r2SCAN+rVV10 run on Se6 Tl3 U1 Y2 (C2/m) finished: electron density of states mass = 3.1 m_e, effective density of conduction states at 300 K = 1.4e+20 per cm³, distance to the next conduction band of its spin = 0.03 eV, hole mass = 39 m_e, hole density of states mass = 16 m_e, effective density of valence states at 300 K = 1.7e+21 per cm³
r2SCAN+U+rVV10 run on Bi1 Br6 Mn1 Tl1 (P-31c) finished: electron density of states mass = 3.4 m_e, effective density of conduction states at 300 K = 1.6e+20 per cm³, distance to the next conduction band of its spin = 0.01 eV, hole mass = 1.6 m_e, hole density of states mass = 2.3 m_e, effective density of valence states at 300 K = 9e+19 per cm³
DFT-r2SCAN run on Rb1 Sn1 (I41/acd) finished: electron density of states mass = 1.5 m_e, effective density of conduction states at 300 K = 4.5e+19 per cm³, distance to the next conduction band = 0.00 eV, hole mass = 0.78 m_e, hole density of states mass = 0.65 m_e, effective density of valence states at 300 K = 1.3e+19 per cm³
DFT-r2SCAN run on As1 Au1 Si1 (C2) finished: electron density of states mass = 1.4 m_e, effective density of conduction states at 300 K = 4e+19 per cm³, distance to the next conduction band = 0.83 eV, hole mass = 0.23 m_e, hole density of states mass = 0.69 m_e, effective density of valence states at 300 K = 1.4e+19 per cm³
DFT-r2SCAN run on Na2MgCuH5 (Cmc21) finished: electron density of states mass = 4.2 m_e, effective density of conduction states at 300 K = 2.2e+20 per cm³, distance to the next conduction band = 0.00 eV, hole mass = 1.4 m_e, hole density of states mass = 3.1 m_e, effective density of valence states at 300 K = 1.4e+20 per cm³
r2SCAN+rVV10 run on K2PuSe3 (C2/m) finished: electron density of states mass = 7.5 m_e, effective density of conduction states at 300 K = 5.1e+20 per cm³, distance to the next conduction band of its spin = 0.02 eV, hole mass = 5.7 m_e, hole density of states mass = 6.8 m_e, effective density of valence states at 300 K = 4.4e+20 per cm³
r2SCAN+rVV10 run on K3 Pu2 S6 Y1 (C2/m) finished: electron density of states mass = 17 m_e, effective density of conduction states at 300 K = 1.8e+21 per cm³, distance to the next conduction band of its spin = 0.00 eV, hole density of states mass = 21 m_e, effective density of valence states at 300 K = 2.4e+21 per cm³, distance to the next valence band of its spin = 0.00 eV
r2SCAN+U run on Ga1 O8 V3 (Cm) finished: electron density of states mass = 6.6 m_e, effective density of conduction states at 300 K = 4.3e+20 per cm³, distance to the next conduction band of its spin = 0.07 eV, distance to the conduction bottom of the other spin = 0.27 eV, hole mass = 3.4 m_e, hole density of states mass = 2.2 m_e
r2SCAN+rVV10 run on Ba1 Sr1 Te3 Zn1 (Pnma) finished: electron density of states mass = 0.58 m_e, effective density of conduction states at 300 K = 1.1e+19 per cm³, distance to the next conduction band = 0.00 eV, hole mass = 1.1 m_e, hole density of states mass = 1.5 m_e, effective density of valence states at 300 K = 4.8e+19 per cm³
DFT-r2SCAN run on Be1 Cd1 S2 (Pna21) finished: electron density of states mass = 0.30 m_e, effective density of conduction states at 300 K = 4.1e+18 per cm³, distance to the next conduction band = 0.72 eV, hole mass = 1.1 m_e, hole density of states mass = 1.3 m_e, effective density of valence states at 300 K = 3.7e+19 per cm³
DFT-r2SCAN run on Ca2C3 (Fdd2) finished: electron density of states mass = 1.5 m_e, effective density of conduction states at 300 K = 4.6e+19 per cm³, distance to the next conduction band = 0.00 eV, hole mass = 2.4 m_e, hole density of states mass = 7.4 m_e, effective density of valence states at 300 K = 5e+20 per cm³
DFT-r2SCAN run on KPuO2 (R-3m) finished: electron density of states mass = 11 m_e, effective density of conduction states at 300 K = 8.7e+20 per cm³, distance to the next conduction band of its spin = 0.16 eV, distance to the conduction bottom of the other spin = 0.59 eV, hole mass = 1.4 m_e, hole density of states mass = 1.5 m_e